Calculated properties

| crystal | symmetry | case | theory | result |
|---|---|---|---|---|
| beta-Ga2O3 | C2/m | Ti on Ga's site, charge 0, spin 1/2, on the Ga site with 6 O at a mean 2.00 Å, about Cs symmetry | DD-PBE0 on HSE06 geometries | net spin on all the Ga atoms 0.02 electrons; net spin on all the O atoms 0.08 electrons; net spin on all the Ti atoms 0.90 electrons |
| wurtzite GaN | P63mc | Mn on Ga's site next to Sn on Ga's site, charge +1, spin 2, about C1 symmetry | r2SCAN on HSE06 geometries | net spin on all the Ga atoms 0.11 electrons; net spin on all the Mn atoms 3.72 electrons; net spin on all the N atoms 0.16 electrons; net spin on all the Sn atoms 0.01 electrons |